- vanadium iron fluoride (VFeF₆) (R-3, no. 148): r2SCAN energy of formation -2.96 eV per atom
- Al₂SeSH₂ (P1, no. 1): rVV10 shear modulus (Hill average) 12.27 GPa, Young's modulus (Hill average) 30.09 GPa, Poisson's ratio (Hill average) 0.226
- potassium sodium cadmium hydride (KNa₂CdH₅) (Immm, no. 71), on the lattice of KNa2MgH5: r2SCAN static permittivity 13.4
- In₂Ga₂AsSb₃ (R3m, no. 160): MACE-MPA-0 (machine-learned potential) (remark: without LO-TO splitting) top optical phonon 203 cm⁻¹